{"formula": "LaIrGe", "sg": "#198", "case": "(001) face, film thickness 12.9 Å", "xc": "HSEsol+SOC", "remark": "doubtful: it includes the strain energy of another functional's geometry", "surface energy σ [J/m2]": 1.47}
{"formula": "Ca2Mg3Y", "sg": "P4/mmm", "case": "(110) surface, 8.1 Å film", "xc": "r²SCAN+D3(BJ)", "surface energy σ [J/m2]": 0.88}
{"formula": "AuZn", "sg": "#198", "case": "(001) face, film thickness 7.5 Å", "xc": "r²SCAN+SOC", "surface energy σ [J/m2]": 0.86}
{"formula": "barium azide (BaN₆)", "sg": "#11", "case": "(010) face, film thickness 10.8 Å", "xc": "LDA", "remark": "doubtful: it includes the strain energy of another functional's geometry", "surface energy σ [J/m2]": 0.39}
{"formula": "IrNi₄", "sg": "#87", "case": "(100) face, film thickness 8.4 Å", "xc": "PET-OMat-S (machine-learned potential)", "surface energy σ [J/m2]": 2.61}
{"formula": "Pt7Cu4", "sg": "P-1", "case": "(010) surface, 4.6 Å film", "xc": "HSE06", "remark": "doubtful: it includes the strain energy of another functional's geometry", "surface energy σ [J/m2]": 2.00}
{"formula": "In3Ga2Sn2", "sg": "C2/m", "case": "(100) surface, 5.1 Å film", "xc": "r²SCAN+SOC", "surface energy σ [J/m2]": 0.37}
{"formula": "CaNbB₄", "sg": "#191", "case": "(11-20) face, film thickness 9.3 Å", "xc": "r²SCAN+D3(BJ)", "surface energy σ [J/m2]": 2.91}
{"formula": "PbSnSTe", "sg": "P21/m", "case": "(010) surface, 4.3 Å film", "xc": "LDA", "remark": "doubtful: it includes the strain energy of another functional's geometry", "surface energy σ [J/m2]": 0.30}
{"formula": "MgTi₅N₆", "sg": "#12", "case": "(010) face, film thickness 8.9 Å", "xc": "r2SCAN", "surface energy σ [J/m2]": 3.36}
{"formula": "MnFeNiGa", "sg": "F-43m", "case": "(110) surface, 8.0 Å film", "xc": "PBEsol", "remark": "doubtful", "surface energy σ [J/m2]": 2.16}
{"formula": "Cu2SnS2Se", "sg": "Cmc21", "case": "(110) surface, 11.6 Å film", "xc": "PBEsol", "surface energy σ [J/m2]": 0.45}
{"formula": "CaHfIr", "sg": "#129", "case": "(100) face, film thickness 9.0 Å", "xc": "PBEsol", "surface energy σ [J/m2]": 1.30}
{"formula": "HgZn₄S₃Te₂", "sg": "#8", "case": "(010) face, film thickness 6.1 Å", "xc": "PBEsol", "surface energy σ [J/m2]": 0.35}
{"formula": "Ti₆Ru₅Ir", "sg": "#71", "case": "(001) face, film thickness 12.9 Å", "xc": "r2SCAN", "surface energy σ [J/m2]": 2.70}
{"formula": "Ag₂GeS₂Te", "sg": "#44", "case": "(100) face, film thickness 8.3 Å", "xc": "SG4", "remark": "doubtful: it includes the strain energy of another functional's geometry", "surface energy σ [J/m2]": 0.24}